Crystal	Symmetry	Method	Result
LiAlS2	P-4m2	HSEsol	theoretical bandgap 4.14 eV
Si₃O₄F₄	C2, monoclinic	DD-r2SCANH	offset of the lowest direct gap above the band gap computed with DD-r²SCANH 0.13 eV
rubidium hexafluoroscandate	R-3, rhombohedral	r²SCAN	atomic volume 19.4 Å3/atom
Sb₂(NH₃)NH₃Cl₁₀	P1, triclinic	r2SCAN+D4	mass density 2.51 g cm⁻³
lutetium oxychloride	P4/nmm, tetragonal	r²SCAN	ε_elec from r2SCAN 4.04
LaScSe₃	Cmcm, orthorhombic	r2SCANh	net magnetization 0.00 Bohr magnetons per atom
Ba₇Se₂Cl₁₀	C2/m, monoclinic	PBE	net magnetization 0.00 Bohr magnetons per atom
hafnium oxide	C2/m, monoclinic	r²SCAN	net magnetization 0.00 Bohr magnetons per atom
rutile-type rhenium dioxide	-	r²SCAN	maximum on-site magnetic moment 0.52 Bohr magnetons; saturation magnetic polarisation Js 0.00 T; spin polarization ratio at the Fermi energy (absolute value) 0.0 %; energy by which FM order is favored over the best competing order -25 meV per magnetic atom
LiMnF4	P21/c	r2SCAN+U	theoretical minimum direct energy gap 2.11 eV
BeCN₂	I-42d, tetragonal	r²SCAN	ε_elec from r2SCAN 3.51
Fe₃CoP₂	Amm2, orthorhombic	r²SCAN	net magnetization 0.92 Bohr magnetons per atom